Computed values

amorphous InGaZnO4, In atom (with a share of the trapped electrons; neighbours O at 2.13, 2.21, 2.32 and 2.35 Å; nearest metal Zn at 2.89 Å; 3.44 Å from the defect) at an O vacancy holding one H (charge -1; as H on metal; the missing O was bonded to 1 In, 1 Ga and 2 Zn; nearest metals Ga at 1.7 Å, Zn at 2.0 Å, Zn at 2.4 Å, In at 3.1 Å and Ga at 3.2 Å) by HSE06 ΔSCF on r2SCAN geometries (remark: not checked against measurements; a learned potential made the glass; it may ionize in a larger cell; metals trap two of the electrons, and in HSE06 such forms are almost never as stable as charge +1; without the cell's charged background, about 0.2 eV higher per unit of positive charge) => core-level In 3d binding-energy shift (relative to its element's mean in the defect-free film) -0.83 eV